SiGeO$_4$ (F$\bar{4}$3m, cubic) by GW (G0W0 from PBE) => calculated E$_{gap}$ 7.8 eV
HfTi$_2$Se$_6$, 2D sheet, +2.4% uniaxial strain in its plane, at right angles to a shortest lattice vector by HSEsol (remark: doubtful: the step to a band edge, which was taken from another method's bands, may not hold here) => calculated E$_{gap}$ 0.2 eV